| formula | case | theory | remark | result |
|---|---|---|---|---|
| the gas-phase dissociation La(NH2)(NEtMe)2⁻ → La(NEtMe)2⁻ + NH2 | - | ωB97M-V//ωB97X-D3(BJ) | not checked against measurements | energy change on dissociation at 0 K 3.72 eV |
| CH3-functionalized Si(111) surface with one group bonded to each top-layer Si | band of the Si-C stretch of CH3 bonded to Si (9 modes per cell), computational cell 1.2 nm² in area | PBEsol | - | intensity-weighted band centre (harmonic) 671 1/cm |
| reaction [CH3][N]1[SiH2]2[N]([CH3])[C]12[CH3]* → [CH3][N]1[SiH]2[N]([CH3])[C]12[CH3]* + H* on Ni/Si-terminated NiSi(010) (axes b < a < c) | - | RPBE//rev-vdW-DF2 | a bond is so stretched that an adsorbate may be little more than its pieces | barrier height from the adsorbed reactant to the transition state 0.15 eV |
| amorphous oxide with a metal composition of In:Ga:Zn = 3:1:1 | O atom (bonded to 1 In and 2 Ga; 2.57 Å from the defect) at interstitial H (charge -1; as a hydroxyl; nearest metals Ga at 2.5 Å, In at 2.6 Å, In at 2.7 Å, Zn at 2.8 Å and In at 2.8 Å) | r2SCAN | not checked against measurements; a learned potential made the glass; it may ionize in a larger cell; metals trap two of the electrons, and in HSE06 such forms are almost never as stable as charge +1; without the cell's charged background, about 0.2 eV higher per unit of positive charge; with the core hole its sign may differ | O 1s binding energy shift in the initial-state approximation, relative to the O mean in the pristine film -0.22 eV; change in the atom's initial-state O 1s binding energy on introducing the defect -0.24 eV |
| cyclo[CH(SiH3)CHCHCHCH]* → (Cp)* + SiH3* on the Mo/Si-terminated tetragonal MoSi2(110) surface | - | r²SCAN+rVV10//rev-vdW-DF2 | the same calculation in rev-vdW-DF2 missed its lab check; the barrier may be far too high, as the path may not begin at the reactant's lowest pose | barrier height from the adsorbed reactant to the transition state 1.19 eV; transition-state energy referenced to the vapor-phase reactant -1.42 eV |
| clean (110) surface of GaP | etch step *Ga + *PH2 + HBr(g) → *Ga-Br + PH3(g) (HBr turning PH2 into PH3; once the site has reacted with 2 HBr), periodic surface cell, 1.25 nm² in area | ωB97M-V//r²SCAN+rVV10 | not checked against measurements; a better way to the gas may need less; a higher saddle may lie on the way; the saddle covers only a later part of the step | E_a,overall (largest rise from any state to a later one, incl. desorption) 1.01 eV |
| amorphous ternary oxide containing gallium and zinc in a mole ratio of 5 to 1 | O atom (bonded to 3 Ga at 1.82 to 1.98 Å) (the higher in coupling of 2 such), non-defective cell, melt-quench realization 6 | r²SCAN with semicore states | such values missed their lab check; a learned potential made the glass | oxygen-17 quadrupolar coupling C_Q 5.83 MHz |
| Si–Si bond-breaking reaction between OH⁻ and SiF3-Si(SiH3)2GeH3, a cluster model for SiGe, in water | plus 3 explicit H2O, etchant conc. 1 M, proceeding associatively on a path other than the lowest found | ωB97M-V/SMD//B3LYP-D4 | this method missed its lab check; rough, as a constrained structure stands in for a saddle | Gibbs free energy barrier at 25 °C (largest rise from the reactants or any preceding minimum) 46.5 kJ/mol |